Calculations on SrTa2Nb2O6 (P4/mmm) with r²SCAN yield a shear modulus of 124 GPa and a Young's modulus of 313 GPa.

With r²SCAN+U, we obtain for Cu2HgO2 (P41212, No. 92) a shear modulus of 13 GPa and a Young's modulus of 37 GPa.

With r²SCAN, we obtain for GeO2 (Pbca, No. 61) a shear modulus of 130 GPa and a Young's modulus of 329 GPa. In the lab, GeO2 (amorphous, vitreous) shows a Young's modulus of 43.3 GPa (298 K). In the lab, GeO2 (rutile structure, P42/mnm) shows a shear modulus of 150.8 GPa (298 K, isotropic average).

Calculations on BiOTa5 (P4/mmm, No. 123) with r²SCAN+rVV10 yield a shear modulus of 44 GPa and a Young's modulus of 120 GPa.